Computed values

zirconium diphosphide in No. 62
functional: rev-vdW-DF2
remark: not checked against measurements
harmonic enthalpy of formation at 298 K (from solid Zr and black phosphorus): -1.052 eV/atom

MnP-type cobalt monophosphide
functional: rev-vdW-DF2
remark: not checked against measurements
harmonic enthalpy of formation at 298 K (from solid Co and black phosphorus): -0.607 eV/atom

MoZn7 in No. 225
functional: rev-vdW-DF2
remark: not checked against measurements
harmonic enthalpy of formation at 298 K: -0.010 eV/atom

γ-zirconium monohydride
functional: optB88-vdW//rev-vdW-DF2
remark: not checked against measurements
harmonic enthalpy of formation at 298 K (from solid Zr and H2 gas at 1 bar): -0.424 eV/atom

Pt2Al in No. 62
functional: rev-vdW-DF2
harmonic enthalpy of formation at 298 K: -0.852 eV/atom

RuAl6 in No. 63
functional: optB88-vdW//rev-vdW-DF2
remark: has imaginary modes
harmonic enthalpy of formation at 298 K: -0.332 eV/atom

TiZn16 in No. 63
functional: rev-vdW-DF2
remark: not checked against measurements
harmonic enthalpy of formation at 298 K: -0.056 eV/atom

dizirconium silicide in No. 140
functional: rev-vdW-DF2
harmonic enthalpy of formation at 298 K: -0.783 eV/atom

molybdenum tetraphosphide in No. 15
functional: RPBE//rev-vdW-DF2
remark: not checked against measurements
harmonic enthalpy of formation at 298 K (from solid Mo and black phosphorus): -0.342 eV/atom

Ta4N5 in I4/m
functional: rev-vdW-DF2
remark: not checked against measurements
harmonic enthalpy of formation at 298 K (from solid Ta and N2 gas at 1 bar): -1.235 eV/atom

aluminum chloride in No. 12
functional: rev-vdW-DF2
remark: not checked against measurements
harmonic enthalpy of formation at 298 K (from solid Al and Cl2 gas at 1 bar): -1.694 eV/atom

CaF2-type nickel disilicide
functional: RPBE//rev-vdW-DF2
harmonic enthalpy of formation at 298 K: -0.321 eV/atom